DFT results

According to r2SCAN, MnRuGe (P-62m, hexagonal) has a size of the Ru NMR quadrupolar coupling CQ of 39.9 MHz and a highest Ru NQR frequency of 11.9 MHz. At the r2SCAN level, Y2GaGe (P2_1/m, monoclinic) shows a size of the Ge NMR quadrupolar coupling CQ of 23.8 MHz and a highest Ge NQR frequency of 3.95 MHz. At the r2SCAN+rVV10 level, VHBrCl6 (P1) shows a size of the H NMR quadrupolar coupling CQ of 0.160 MHz, a highest H NQR frequency of 0.121 MHz, a main component Vzz of the EFG tensor at Br of 125 ×10²¹ V/m², an asymmetry parameter of the electric field gradient at Br of 0.04, a size of the Br NMR quadrupolar coupling CQ of 934 MHz and a highest Br NQR frequency of 467 MHz. At the r2SCAN level, ZnIn2 (I4/mcm, tetragonal) shows a size of the In NMR quadrupolar coupling CQ of 21.6 MHz and a highest In NQR frequency of 3.47 MHz.